Within r2SCAN, Li10Hf2MoN8 (P21) (remark: or more) is found to have an effective hole mass m_h* along the direction of largest mass of 50 m0.
PbSn2GeS4 (Pmc21) was studied in r2SCAN, where its effective hole mass m_h* along the direction of largest mass equals 1.36 m0, its energy separation to the next band at the valence band maximum equals 0.42 eV, its minimum CB to CB+1 separation ΔE_min around the CBM equals 0.14 eV, its minimum energy spacing between the highest and second-highest valence bands near the band edge equals 0.19 eV and its heaviest directional mass among electrons and holes equals 1.36 m0.